Compound	Case	Functional	Remark	Result
gaseous TiH2F2⁻	doublet, anion of: difluorodihydridotitanium	ωB97X-D3(BJ)	-	zero-point vibrational energy 0.382 eV; min. harmonic vib. freq. 179 cm-1; highest harmonic frequency 1515 cm-1
gaseous IrOBr⁻	doublet, anion of: bromooxoiridium	ωB97X-D3(BJ)	a ground state's spin is unsure	zero-point vibrational energy 0.081 eV
gaseous CoCl2(OMe2)⁻	triplet, in loosely held pieces, anion of: dichloro(dimethyl ether)cobalt	ωB97X-D3(BJ)	-	zero-point vibrational energy 2.262 eV
gaseous InF3(SMe2)⁺	doublet, in loosely held pieces, cation of: (dimethyl sulfide)trifluoroindium	ωB97X-D3(BJ)	-	zero-point vibrational energy 2.229 eV
gaseous GeCl3(NiPr2)⁻	doublet, anion of: trichloro(diisopropylamino)germane	ωB97X-D3(BJ)	-	zero-point vibrational energy 5.421 eV
gaseous GaH(OiPr)⁺	singlet, cation of: hydrido(isopropoxo)gallium	ωB97X-D3(BJ)	-	zero-point vibrational energy 2.866 eV
gaseous Mo(PF3)4	name: tetrakis(trifluorophosphine)molybdenum	ωB97X-D3(BJ)	-	zero-point vibrational energy 1.194 eV
gaseous BMe2(OSiH3)	name: dimethyl(siloxy)borane	ωB97X-D3(BJ)	-	zero-point vibrational energy 2.942 eV
gaseous Nb(O)H2⁺	triplet, rearranged, cation of: dihydridooxoniobium	ωB97X-D3(BJ)	a ground state's spin is unsure	zero-point vibrational energy 0.468 eV
gaseous Hf(NH2)3(NMe2)	name: triamido(dimethylamido)hafnium	ωB97X-D3(BJ)	-	zero-point vibrational energy 4.214 eV
gaseous GaMe2(NEt2)⁺	doublet, cation of: (diethylamido)dimethylgallium	ωB97X-D3(BJ)	-	zero-point vibrational energy 5.732 eV
gaseous TiCl4	name: titanium tetrachloride	ωB97X-D3(BJ)	-	zero-point vibrational energy 0.162 eV; min. harmonic vib. freq. 115 cm-1; highest harmonic frequency 523 cm-1
gaseous Ru(PH3)⁻	doublet, anion of: (phosphine)ruthenium	ωB97X-D3(BJ)	a ground state's spin is unsure	zero-point vibrational energy 0.709 eV; min. harmonic vib. freq. 430 cm-1; highest harmonic frequency 2297 cm-1
gaseous Se(SiMe3)⁺	triplet, cation of: (trimethylsilyl)selenium	ωB97X-D3(BJ)	-	zero-point vibrational energy 3.048 eV
gaseous TeBr(NH2)	name: amidobromotellurium	ωB97X-D3(BJ)	-	zero-point vibrational energy 0.737 eV; min. harmonic vib. freq. 155 cm-1; highest harmonic frequency 3681 cm-1
gaseous HfCl3(OAc)⁻	doublet, anion of: (acetato)trichlorohafnium	ωB97X-D3(BJ)	-	zero-point vibrational energy 1.484 eV
gaseous Ni(C2H4)⁺	doublet, cation of: (ethylene)nickel	ωB97X-D3(BJ)	-	zero-point vibrational energy 1.459 eV; min. harmonic vib. freq. 309 cm-1; highest harmonic frequency 3247 cm-1
gaseous SiF2(OH)2⁺	doublet, cation of: difluorodihydroxysilane	ωB97X-D3(BJ)	-	zero-point vibrational energy 0.931 eV; min. harmonic vib. freq. 219 cm-1; highest harmonic frequency 3706 cm-1
gaseous AlH3(PH3)	name: trihydrido(phosphine)aluminium	ωB97X-D3(BJ)	-	zero-point vibrational energy 1.284 eV; min. harmonic vib. freq. 138 cm-1; highest harmonic frequency 2527 cm-1
gaseous AlH3(C2H4)	name: (ethylene)trihydridoaluminium	ωB97X-D3(BJ)	-	zero-point vibrational energy 2.014 eV
gaseous InH(OMe)2⁻	doublet, anion of: hydridodimethoxoindium	ωB97X-D3(BJ)	-	zero-point vibrational energy 2.346 eV
gaseous ReO3	name: rhenium trioxide	ωB97X-D3(BJ)	-	zero-point vibrational energy 0.247 eV
gaseous SF2Br⁻	singlet, anion of: bromodifluorosulfur	ωB97X-D3(BJ)	-	zero-point vibrational energy 0.138 eV
gaseous SnMe2I⁺	singlet, cation of: iododimethyltin	ωB97X-D3(BJ)	-	zero-point vibrational energy 1.997 eV